formula & system & theory & remark & result \\
\hline
Si0.5Ge0.5(100)-(2×1) surface, each dimer atom capped by one Cl & etch step (*Si)SiCl3 → *SiCl + SiCl2(g) (SiCl2 leaving; once the site has reacted with 2 HCl), 1.22 nm^2 surface supercell & r²SCAN+rVV10 & this method missed its lab check on desorption; includes the strain of a crowded layer; one random arrangement of the alloy & reaction energy (to the separated products) 1.47 eV; desorption energy of the gaseous product 0.34 eV \\
reaction Ru(dmpd)* → Ru* + dmpd* on Ru(10-15) & dmpd: 2,4-dimethylpentadienyl & optB88-vdW//rev-vdW-DF2 & this method puts whole depositions too far uphill & reaction energy (each species adsorbed separately) -0.23 eV \\